Calculated properties

At the harmonic transition-state theory on rev-vdW-DF2 level, the reaction Co(tmeda)Cl2* → Co(CH3N(CH2)CH2CH2N(CH3)CH3)Cl2* + H* on Co/Si-terminated CoSi(100) precovered with 6.4 Cl per nm² (1.56 nm² cell, tmeda: tetramethylethylenediamine) (remark: this method missed its lab check on clean surfaces' barriers; the barrier may be too low, as DFT didn't follow the whole path; may be too fast, as any rise to the separated fragments isn't counted) shows a lg(k$_{fwd}$/s⁻¹) at 200 °C of 1.4, a lg(k$_{fwd}$/s⁻¹) at 300 °C of 3.5 and a lg(k$_{fwd}$/s⁻¹) at 400 °C of 5.0.

According to harmonic transition-state theory on r²SCAN+rVV10//rev-vdW-DF2, HCO* → CH* + O* on the Al-terminated D0₂₃ ZrAl$_{3}$(110) surface (remark: the same calculation in rev-vdW-DF2 missed its lab check on barriers) has a lg(k$_{fwd}$/s⁻¹) at 200 °C of 11.5, a lg(k$_{fwd}$/s⁻¹) at 300 °C of 11.9, a lg(k$_{fwd}$/s⁻¹) at 400 °C of 12.1 and a common logarithm of the rate constant of the back reaction in s⁻¹ per site, at 300 °C and unit coverages of -8.5.

According to harmonic transition-state theory on r²SCAN+rVV10//rev-vdW-DF2, the reaction Cu(C2H5)* → Cu(C2H4)* + H* on Al/Cu-terminated η2-CuAl(001) (axes b < c < a) (remark: the same calculation in rev-vdW-DF2 missed its lab check on barriers; the barrier may be too low, as DFT didn't follow the whole path) has a lg(k$_{fwd}$/s⁻¹) at 200 °C of 4.4, a lg(k$_{fwd}$/s⁻¹) at 300 °C of 6.0, a lg(k$_{fwd}$/s⁻¹) at 400 °C of 7.0 and a common logarithm of the rate constant of the back reaction in s⁻¹ per site, at 300 °C and unit coverages of 8.6.

According to harmonic transition-state theory on optB88-vdW//rev-vdW-DF2, SiFN(CH$_{3}$)$_{2}$* → SiN(CH$_{3}$)$_{2}$* + F* on the Si/Ti-terminated C54-TiSi$_{2}$(131) surface (lattice parameters a < b < c) (remark: the same calculation in rev-vdW-DF2 missed its lab check on barriers) has a lg(k$_{fwd}$/s⁻¹) at 200 °C of 11.6, a lg(k$_{fwd}$/s⁻¹) at 300 °C of 11.8, a lg(k$_{fwd}$/s⁻¹) at 400 °C of 12.0 and a common logarithm of the rate constant of the back reaction in s⁻¹ per site, at 300 °C and unit coverages of 5.7.

At the harmonic transition-state theory on optB88-vdW//rev-vdW-DF2 level, the surface reaction CH$_{3}$OH_ads → CH$_{3}$O_ads + H_ads on Ir(111) with 2.9 × 10¹⁴ cm⁻² of preadsorbed PF$_{3}$ (1.03 nm² cell) (remark: the same calculation in rev-vdW-DF2 missed its lab check on clean surfaces' barriers) shows a lg(k$_{fwd}$/s⁻¹) at 200 °C of 5.1, a lg(k$_{fwd}$/s⁻¹) at 300 °C of 6.4, a lg(k$_{fwd}$/s⁻¹) at 400 °C of 7.2 and a common logarithm of the rate constant of the back reaction in s⁻¹ per site, at 300 °C and unit coverages of 7.7.

According to harmonic transition-state theory on optB88-vdW//rev-vdW-DF2, the reaction Zr(MeCp)2* → Zr(cyclo[C(CH2)CHCHCHCH])(MeCp)* + H* on Si-terminated ZrSi2(021) (axes c < a < b) (remark: the same calculation in rev-vdW-DF2 missed its lab check on barriers) has a lg(k$_{fwd}$/s⁻¹) at 200 °C of -0.3, a lg(k$_{fwd}$/s⁻¹) at 300 °C of 1.8, a lg(k$_{fwd}$/s⁻¹) at 400 °C of 3.3 and a common logarithm of the rate constant of the back reaction in s⁻¹ per site, at 300 °C and unit coverages of -0.3.

At the harmonic transition-state theory on r²SCAN+rVV10//rev-vdW-DF2 level, HCO(a) → CH(a) + O(a) on Ti$_{5}$Si$_{3}$(0001)-Si/Ti (remark: the same calculation in rev-vdW-DF2 missed its lab check on barriers; run without spin, with rev-vdW-DF2's change with spin added; the program warned about an electronic state) shows a lg(k$_{fwd}$/s⁻¹) at 200 °C of 8.9, a lg(k$_{fwd}$/s⁻¹) at 300 °C of 9.7 and a lg(k$_{fwd}$/s⁻¹) at 400 °C of 10.2.

At the harmonic transition-state theory on RPBE//rev-vdW-DF2 level, the reaction MoH2(cyclo[CCHCHCHCH])(Cp)* → MoH2(Cp)* + cyclo[CCHCHCHCH]* on Mo(111) (remark: an adsorbate's ring lies on the surface, and has nearly left its metal) shows a lg(k$_{fwd}$/s⁻¹) at 200 °C of 7.7, a lg(k$_{fwd}$/s⁻¹) at 300 °C of 8.6 and a lg(k$_{fwd}$/s⁻¹) at 400 °C of 9.3.

According to harmonic transition-state theory on rev-vdW-DF2, the reaction AlFI* → AlF* + I* on Al-terminated NiAl(100) (remark: this method missed its lab check on barriers; the saddle is mainly another motion than the bond's breaking) has a lg(k$_{fwd}$/s⁻¹) at 200 °C of 12.0, a lg(k$_{fwd}$/s⁻¹) at 300 °C of 12.1, a lg(k$_{fwd}$/s⁻¹) at 400 °C of 12.1 and a common logarithm of the rate constant of the back reaction in s⁻¹ per site, at 300 °C and unit coverages of 6.7.

According to harmonic transition-state theory on rev-vdW-DF2, SiF$_{2}$N(CH$_{3}$)$_{2}$* dissociation to SiFN(CH$_{3}$)$_{2}$* + F* over Si-terminated HfSi(210) (lattice constants b < c < a) (remark: this method missed its lab check on barriers) has a lg(k$_{fwd}$/s⁻¹) at 200 °C of 10.3, a lg(k$_{fwd}$/s⁻¹) at 300 °C of 10.8, a lg(k$_{fwd}$/s⁻¹) at 400 °C of 11.2 and a common logarithm of the rate constant of the back reaction in s⁻¹ per site, at 300 °C and unit coverages of 8.4.

According to harmonic transition-state theory on r²SCAN+rVV10//rev-vdW-DF2, the dissociation of adsorbed CH$_{3}$CH$_{2}$I into adsorbed CH$_{2}$CH$_{2}$I and H on Cl-precovered Rh(111) (6.0 Cl atoms per nm²) (1.01 nm² cell) (remark: the same calculation in rev-vdW-DF2 missed its lab check on clean surfaces' barriers; the slab's lower magnetic state isn't used) has a lg(k$_{fwd}$/s⁻¹) at 200 °C of 1.2, a lg(k$_{fwd}$/s⁻¹) at 300 °C of 3.1, a lg(k$_{fwd}$/s⁻¹) at 400 °C of 4.4 and a common logarithm of the rate constant of the back reaction in s⁻¹ per site, at 300 °C and unit coverages of 8.4.

According to harmonic transition-state theory on optB88-vdW//rev-vdW-DF2, the elementary step RuCl2(CO)3* + H* ⟶ RuCl(CO)3* + HCl* on H-precovered Ru(0001) at 9.8 H per nm² (1.02 nm² cell) (remark: the same calculation in rev-vdW-DF2 missed its lab check on clean surfaces' barriers; the barrier may be too high, as the path starts above the reactants' lowest state; the barrier may be too low, as DFT didn't follow the whole path; DFT didn't follow the whole path; may be too fast, as any rise to the separated fragments isn't counted) has a log10 of the forward reaction rate per site in s⁻¹ at unit coverages and 200 °C of -1.4, a log10 of the forward reaction rate per site in s⁻¹ at unit coverages and 300 °C of 1.1 and a log10 of the forward reaction rate per site in s⁻¹ at unit coverages and 400 °C of 2.9.

According to harmonic transition-state theory on r²SCAN+rVV10//rev-vdW-DF2, the splitting of SiCl$_{2}$CH$_{2}$CHCH$_{2}$* into CH$_{2}$CHCH$_{2}$* and SiCl$_{2}$* on the (010) face of NiSi terminated by nickel and silicon (b the shortest axis, c the longest) (remark: the same calculation in rev-vdW-DF2 missed its lab check on barriers; the saddle has no imaginary mode on a rigid slab) has a lg(k$_{fwd}$/s⁻¹) at 200 °C of -0.4, a lg(k$_{fwd}$/s⁻¹) at 300 °C of 1.9, a lg(k$_{fwd}$/s⁻¹) at 400 °C of 3.5 and a common logarithm of the rate constant of the back reaction in s⁻¹ per site, at 300 °C and unit coverages of 1.8.

At the harmonic transition-state theory on r²SCAN+rVV10//rev-vdW-DF2 level, AlH$_{2}$Cl* dissociating to AlHCl* + H* on Al/Cu-terminated θ-CuAl$_{2}$(101) (remark: the same calculation in rev-vdW-DF2 missed its lab check on barriers) shows a lg(k$_{fwd}$/s⁻¹) at 200 °C of 12.2, a lg(k$_{fwd}$/s⁻¹) at 300 °C of 12.3, a lg(k$_{fwd}$/s⁻¹) at 400 °C of 12.4, a common logarithm of the rate constant of the back reaction in s⁻¹ per site, at 300 °C and unit coverages of 9.2 and a log10 of the reaction probability per incident gas molecule at 300 °C of 0.0.

At the harmonic transition-state theory on rev-vdW-DF2 level, the bond scission step RhCl(CO)$_{2}$* → Rh(CO)$_{2}$* + Cl* on the Al/Rh-terminated (110) facet of RhAl at an initial coverage of 11.9 H* per nm² (1.01 nm² cell) (remark: this method missed its lab check on clean surfaces' barriers; the barrier may be too high, as the path starts above the reactants' lowest state; the saddle has no imaginary mode on a rigid slab; may be too fast, as any rise to the separated fragments isn't counted) shows a lg(k$_{fwd}$/s⁻¹) at 200 °C of 6.5, a lg(k$_{fwd}$/s⁻¹) at 300 °C of 7.7, a lg(k$_{fwd}$/s⁻¹) at 400 °C of 8.6 and a log₁₀ of the reaction probability per gas-surface collision at 300 °C, without blocking by the layer of 0.0.

At the harmonic transition-state theory on optB88-vdW//rev-vdW-DF2 level, the reaction AlH2(EtCp)* → AlH(EtCp)* + H* on Al/Ru-terminated RuAl(110) (remark: the same calculation in rev-vdW-DF2 missed its lab check on barriers; an adsorbate's ring lies on the surface, and has nearly left its metal) shows a lg(k$_{fwd}$/s⁻¹) at 200 °C of 12.2, a lg(k$_{fwd}$/s⁻¹) at 300 °C of 12.4 and a lg(k$_{fwd}$/s⁻¹) at 400 °C of 12.5.

According to harmonic transition-state theory on RPBE//rev-vdW-DF2, the reaction Ir(CH3C(O)CHC(CH2)O)(acac)* → Ir(acac)* + CH3C(O)CHC(CH2)O* on Al/Ir-terminated IrAl(110) (acac: acetylacetonate) has a lg(k$_{fwd}$/s⁻¹) at 200 °C of 9.2, a lg(k$_{fwd}$/s⁻¹) at 300 °C of 10.0, a lg(k$_{fwd}$/s⁻¹) at 400 °C of 10.6 and a common logarithm of the rate constant of the back reaction in s⁻¹ per site, at 300 °C and unit coverages of 12.1.

At the harmonic transition-state theory on r²SCAN+rVV10//rev-vdW-DF2 level, decomposition of surface-bound cyclo[CH(SiCl$_{2}$)CHCHCHCH] to surface cyclopentadienyl and surface SiCl$_{2}$ on Mo$_{5}$Si$_{3}$(110) terminated by Si (remark: the same calculation in rev-vdW-DF2 missed its lab check on barriers) shows a lg(k$_{fwd}$/s⁻¹) at 200 °C of 2.9, a lg(k$_{fwd}$/s⁻¹) at 300 °C of 4.8, a lg(k$_{fwd}$/s⁻¹) at 400 °C of 6.1 and a common logarithm of the rate constant of the back reaction in s⁻¹ per site, at 300 °C and unit coverages of 6.9.

At the harmonic transition-state theory on RPBE//rev-vdW-DF2 level, Mo(NH$_{3}$)(PF$_{3}$)$_{3}$(ad) → Mo(NH$_{2}$)(PF$_{3}$)$_{3}$(ad) + H(ad) on β-Mo$_{2}$N(001) (Mo/N-terminated) (remark: only an estimate, as no saddle converged) shows a lg(k$_{fwd}$/s⁻¹) at 200 °C of 7.6, a lg(k$_{fwd}$/s⁻¹) at 300 °C of 8.3, a lg(k$_{fwd}$/s⁻¹) at 400 °C of 8.9 and a common logarithm of the rate constant of the back reaction in s⁻¹ per site, at 300 °C and unit coverages of -2.1.

At the harmonic transition-state theory on RPBE//rev-vdW-DF2 level, Si$_{2}$Cl$_{6}$* scission to SiCl$_{2}$SiCl$_{3}$* + Cl* on Si-terminated NbSi$_{2}$ (10$\bar{1}$2) precovered by 7.8 Cl nm⁻² (1.53 nm² cell) (remark: the surface itself rearranges; the layer rearranges into a lower form than its reference; counts from the reactant's rearranged layer; only an estimate, as no saddle converged; may be too fast, as any rise to the separated fragments isn't counted; the reactant is unbound in this method, so this means little) shows a lg(k$_{fwd}$/s⁻¹) at 200 °C of -27.7, a lg(k$_{fwd}$/s⁻¹) at 300 °C of -20.9 and a lg(k$_{fwd}$/s⁻¹) at 400 °C of -16.1.

According to harmonic transition-state theory on optB88-vdW//rev-vdW-DF2, the reaction Si2H6* → 2 SiH3* on Si-terminated IrSi(011) (axes b < a < c) precovered with 4.4 PF3 per nm² (1.57 nm² cell) (remark: the same calculation in rev-vdW-DF2 missed its lab check on clean surfaces' barriers; only an estimate, as no saddle converged; further bonds break past the saddle) has a lg(k$_{fwd}$/s⁻¹) at 200 °C of -5.3, a lg(k$_{fwd}$/s⁻¹) at 300 °C of -2.6, a lg(k$_{fwd}$/s⁻¹) at 400 °C of -0.6 and a log₁₀ of the reaction probability per gas-surface collision at 300 °C, without blocking by the layer of -14.0.

At the harmonic transition-state theory on r²SCAN+rVV10//rev-vdW-DF2 level, the reaction Co(EtCp)2* + H* → Co(EtCp)* + EtCpH* on Co/Si-terminated CoSi2(110) (EtCpH: 1-ethylcyclopentadiene) (remark: the same calculation in rev-vdW-DF2 missed its lab check on barriers; DFT didn't follow the whole path) shows a log10 of the forward reaction rate per site in s⁻¹ at unit coverages and 200 °C of -2.3, a log10 of the forward reaction rate per site in s⁻¹ at unit coverages and 300 °C of 0.3, a log10 of the forward reaction rate per site in s⁻¹ at unit coverages and 400 °C of 2.2 and a common logarithm of the rate constant of the back reaction in s⁻¹ per site, at 300 °C and unit coverages of -15.5.

At the harmonic transition-state theory on r²SCAN+rVV10//rev-vdW-DF2 level, the reaction Pt(CH3)(CO)2* → Pt(CO)2* + CH3* on Pt(111) (remark: the same calculation in rev-vdW-DF2 missed its lab check on barriers; a ligand is bound by another atom than usual; the barrier may be too low, as DFT didn't follow the whole path; an earlier saddle may be higher) shows a lg(k$_{fwd}$/s⁻¹) at 200 °C of 7.6, a lg(k$_{fwd}$/s⁻¹) at 300 °C of 8.6 and a lg(k$_{fwd}$/s⁻¹) at 400 °C of 9.3.

According to harmonic transition-state theory on RPBE//rev-vdW-DF2, the fragmentation of surface-bound SiI$_{3}$OH into surface-bound SiI$_{3}$ and OH on the silicon-terminated (10$\bar{1}$1) face of MoSi$_{2}$ in its hexagonal form (remark: the surface itself rearranges; the reactant is unbound in this method, so this means little) has a lg(k$_{fwd}$/s⁻¹) at 200 °C of -2.3, a lg(k$_{fwd}$/s⁻¹) at 300 °C of 0.2 and a lg(k$_{fwd}$/s⁻¹) at 400 °C of 2.0.